* AuAsSe (P2_1/m), pressure: 3 GPa: PET-OMat-S (machine-learned potential) atomic volume 20.3 A^3/atom
* Eu2InBi5 (I4/mmm): HSE06 (remark: not the ground state) atomic volume 30.7 A^3/atom